Computed values

A (101) film of TaCu$_{5}$ (about 10 Å thick ({301} on the underlying tetragonal axes), with Ag for the outermost Cu) was studied in DFT-PBEsol, where its mean nearest-neighbour (NN) spacing equals 2.530 Å, its thickness excluding van der Waals radii equals 9.973 Å and its nearest-neighbour distance from a substitution site to the rest of the slab equals 2.581 Å. Fe$_{3}$Co$_{2}$Ni (P3m1, trigonal) was studied in PET-OMat-S (machine-learned potential) (remark: not the ground state), where its G$_{H}$ equals 67.97 GPa, its E$_{Hill}$ equals 174.3 GPa, its elastic constant C$_{11}$ equals 264.1 GPa, its elastic constant C$_{12}$ equals 88.87 GPa, its elastic constant C$_{13}$ equals 45.97 GPa and its elastic constant C$_{33}$ equals 310.2 GPa.